{"compound": "monoclinic Pd3Pt3SiGe2", "space_group": "#6", "method": "PBE", "remark": "doubtful: it includes the strain energy of another functional's geometry", "mixing energy relative to PdPtGe and PdPtSi in the P1 structure [meV/atom]": 2.678}